Simulation summary

amorphous In-Ga-Zn oxide (In:Ga:Zn = 1:3:6), Zn atom (bonded to 4 O; 3.62 Å from the defect) at interstitial H (charge -1; as H on metal; nearest metals Zn at 1.7 Å, In at 1.9 Å, Zn at 2.8 Å, Zn at 2.9 Å and Zn at 3.2 Å) by r²SCAN (remark: such values missed their lab check; a learned potential made the glass; usually not the lowest form at this charge) → zinc-67 quadrupolar coupling C_Q -25.3 MHz, electric-field-gradient (EFG) asymmetry η 0.15
amorphous InGaZnO4 (cooled at 3 K/ps), Zn atom (bonded to 5 O at 1.97 to 2.34 Å), defect-free, quenched sample 7 by r2SCAN with semicore states (remark: such values missed their lab check; a learned potential made the glass) → zinc-67 quadrupolar coupling C_Q 8.1 MHz